DFT results

| crystal | case | theory | remark | result |
|---|---|---|---|---|
| Nb at the coincidence interface of Rh(111) with Ti-terminated TiN(111) | one solute atom per 1.00 nm², matched at 16:13 surface cells, rotated by 13.9°, TiN strained by -0.4% and -0.4% | r2SCAN | this method missed its lab check; an idealized interface, with no sites tried inside the TiN; the conductor would break within itself first | Rice-Wang change in the work of separation per solute atom (negative if embrittling) (solute on the Rh fracture surface) -0.51 eV; change in the work of separation per area (solute on the Rh fracture surface) -0.08 J/m² |
| the reactant complex of the gas-phase protolysis WO2Cl2 + CH3CH(CH3)OH → WO2(CH3CH(CH3)O)Cl + HCl | singlet | ωB97X-D3(BJ) | - | W-Cl distance (bond that the reaction breaks) 2.35 Å; W-Cl Mayer bond order (bond that the reaction breaks) 0.88; H-O distance (bond that the reaction breaks) 0.97 Å; H-O Mayer bond order (bond that the reaction breaks) 0.92; W-O distance (bond that the reaction forms) 2.23 Å; W-O Mayer bond order (bond that the reaction forms) 0.36 |